DFT results

crystal  system  theory  remark  result
Rh (fcc) sigma-7 (321)[-111] symmetric tilt grain boundary with O solute  one solute per 0.81 nm² of boundary area  RPBE  only its sign in r2SCAN was checked against measurements  ΔW_sep per solute atom (Rice-Wang), solute at the most stable site of either fracture surface, negative for embrittlement -2.41 eV
H at the coincidence interface of Mo(110) with Ti(0001)  one solute atom per 1.05 nm², matched at 15:14 surface cells, rotated by 0.4°, Ti strained by 1.4% and -0.6%  DFT (r2SCAN)  this method missed its lab check; an idealized interface, with no sites tried inside the Ti; the partner has distorted; the host has moments that may be an artifact  Rice-Wang change in work of separation per solute atom, solute on the Mo fracture surface (negative if embrittling) -0.03 eV; segregation-induced change in ideal work of fracture per unit area, solute ending up on the Mo fracture surface 0.00 J m⁻²
silicon at the coincidence-lattice interface of rhodium (111) with the nitrogen-terminated (0001) face of WC-type TaN  A = 1.00 nm² per solute, coincidence lattice of 16:13 surface meshes, azimuthal rotation 13.9°, TaN strained by 1.5% and 1.5%  DFT-PBEsol  the same calculation in r2SCAN missed its lab check; an idealized interface, with no sites tried inside the TaN; the fracture surfaces are metastable  Rice-Wang change in work of separation per solute atom, solute on the Rh fracture surface (negative if embrittling) -0.25 eV
interstitial B at the coincidence interface of Al3Sc(111) with N-terminated WC-type TaN(0001)  one solute atom per 0.87 nm², matched at 1:4 surface cells, rotated by 0°, TaN strained by -1.6% and -1.6%  RPBE  the same calculation in r2SCAN missed its lab check; an idealized interface, with no sites tried inside the TaN; the conductor would break within itself first; the fracture surfaces are metastable  Rice-Wang change in work of separation per solute atom, solute on the TaN fracture surface (negative if embrittling) -3.15 eV
Ru at the coincidence interface of Mo(110) with Al-terminated α-Al2O3(0001)  one solute atom per 0.77 nm², matched at 11:4 surface cells, rotated by 7.1°, Al2O3 strained by 2.4% and -3.9%  RPBE  the same calculation in r2SCAN missed its lab check; an idealized interface, with no sites tried inside the Al2O3; the cell's two interfaces act on each other across the thin layer  Rice-Wang change in work of separation per solute atom, solute on the Mo fracture surface (negative if embrittling) -0.32 eV
W at the Σ3 (110) twist grain boundary in bcc Mo  one solute atom per 0.84 nm²  DFT-PBEsol  only its sign in r2SCAN was checked against measurements  ΔW_sep per solute atom (Rice-Wang), solute at the most stable site of either fracture surface, negative for embrittlement 0.00 eV
S segregant at the N-terminated Ir(111)/TiN(111) coincidence interface  A = 1.02 nm² per solute, coincidence lattice of 16:13 surface meshes, azimuthal rotation 13.9°, TiN strained by 0.8% and 0.8%  RPBE  the same calculation in r2SCAN missed its lab check; an idealized interface, with no sites tried inside the TiN  Rice-Wang change in work of separation per solute atom, solute on the TiN fracture surface (negative if embrittling) 0.31 eV
W_Ir at the Σ5 (310)[001] STGB of CsCl-type IrAl  one solute per 0.85 nm² of boundary area  DFT-PBEsol  not checked against measurements  Rice-Wang ΔW_sep per solute, no solute migration to a better surface site after cleavage (< 0 embrittling) 1.33 eV
W at the fcc Cu Σ5 (310)[001] symmetric tilt GB  one solute per 0.81 nm² of boundary area  DFT-PBEsol  only its sign in r2SCAN was checked against measurements  ΔW_sep per solute atom (Rice-Wang), solute at the most stable site of either fracture surface, negative for embrittlement 0.33 eV
Ti→Ni substitution (Ti in place of Ni) at the Σ3 (111)[1-10] symmetric tilt GB in CsCl-structure NiAl  one solute per 0.57 nm² of boundary area  RPBE  not checked against measurements  ΔW_sep per solute atom (Rice-Wang), solute at the most stable site of either fracture surface, negative for embrittlement -0.55 eV
Al3Sc (L12, Cu3Au structure type), Σ5 (310)[001] symmetric tilt GB, P on Sc site  one solute per 1.06 nm² of boundary area  DFT-PBEsol  not checked against measurements  Rice-Wang ΔW_sep per solute, no solute migration to a better surface site after cleavage (< 0 embrittling) -0.19 eV
Si→Al substitution (Si in place of Al) at the Σ3 (111)[1-10] symmetric tilt GB in CsCl-structure RuAl  one solute per 0.62 nm² of boundary area  DFT-PBEsol  not checked against measurements; the fracture surfaces are metastable  ΔW_sep per solute atom (Rice-Wang), solute at the most stable site of either fracture surface, negative for embrittlement -0.52 eV